First-principles data

formula  space group  theory  bulk modulus K [GPa]
Ca3CdF8  Pm-3m  PET-OMAD-S (machine-learned potential)  93